DFT results

PBEsol on HSE06 geometries run on β-gallium oxide, Zn on the Ga site neighboring Ca on the Ga site, charge -1, spin 1/2, on the Ga site with 4 O at a mean 1.84 Å and the Ga site with 6 O at a mean 2.00 Å, about C1 symmetry, nucleus: Zn with 4 O at 1.88 to 1.97 Å, part of the defect, 1.97 Å from the atom with the most spin finished: ⁶⁷Zn quadrupolar coupling constant C_Q = 24.4 MHz, spin density integrated over the atom's Voronoi cell = 0.025 electrons
r2SCAN on r2SCAN+rVV10 geometries run on H-free a-SiO_xC_y with 9 at.% C (cell composition Si42C10O64), reaction Si-O + CH3OH → Si-OCH3 + H-O of one molecule with one Si-O bond, at one 1.67 Å bond picked for a low transition state, with the attacked Si bonded to 4 O, and the leaving O to 2 Si at an angle of 158° to the bond (remark: barely checked against measurements; the glass is a bond-switching model; probably about 0.2 eV too low, to judge by coupled cluster on molecules) finished: transition-state energy relative to the gas-phase molecule and pristine glass = -0.19 eV
DD-PBE0 on HSE06 geometries run on A-lanthanum oxide, Y on the La site, charge -1, spin 1/2, about Cs symmetry, nucleus: Y with 7 O at 2.22 to 2.95 Å, part of the defect, 5.22 Å from the atom with the most spin (remark: the defect's images may have set the spin's place) finished: spin density integrated over the atom's Voronoi cell = 0.062 electrons
r2SCAN ΔSCF run on amorphous phase of In-Ga-Zn-O with 1:2:1 cation stoichiometry, Zn atom (with a share of the trapped electrons; neighbours O at 2.02, 2.06 and 2.14 Å; nearest metal In at 2.59 Å; 3.03 Å from the defect) at an O vacancy holding one H (charge -1; as H on metal; the missing O was bonded to 1 In, 1 Ga and 1 Zn; nearest metals Ga at 1.8 Å, Zn at 2.1 Å, In at 2.6 Å, Zn at 3.0 Å and Ga at 3.2 Å) (remark: not checked against measurements; a learned potential made the glass; it may ionize in a larger cell; metals trap two of the electrons, and in HSE06 such forms are almost never as stable as charge +1; without the cell's charged background, about 0.2 eV higher per unit of positive charge) finished: Zn 2p core-level binding energy shift relative to the Zn average in the defect-free film = -0.32 eV